DFT results

Cu3KP2Rb2 (#166) by DFT-r2SCAN → volume 25.2 Å³ per atom
NiF3 (R-3) by r2SCAN+rVV10 → density 4.64 g/cm³, energy above competing phases -114 meV/atom, cohesive energy 3.88 eV/atom
Mn7O19Sr7 (#10) by r2SCAN+U → largest atomic moment 3.18 μB, magnetisation 0.00 T, lead of parallel spins over the best other order -20 meV per magnetic atom
Ba2Ag2ZnO2Se2 (Cmce) by r2SCAN+rVV10 → density 6.84 g/cm³, energy above competing phases 9 meV/atom, cohesive energy 4.26 eV/atom